Simulation summary

Formula  Symmetry  System  Functional  Relaxation volume of Si on the N site [Å^3]
δ-TaN  Fm-3m  dilute Si solute  DFT (r2SCAN)  11.8